First-principles data

Compound	Symmetry	Theory	Result
WCrMn	#74	r²SCAN	mean Bader basin volume V_Bader of W 16.6 Å3; mean Bader basin volume V_Bader of Cr 10.7 Å3; mean Bader basin volume V_Bader of Mn 11.3 Å3
Na2UTe3	C2/m	r²SCAN+rVV10	mean Bader basin volume V_Bader of Na 10.2 Å3; mean Bader basin volume V_Bader of U 22.8 Å3; mean Bader basin volume V_Bader of Te 49.3 Å3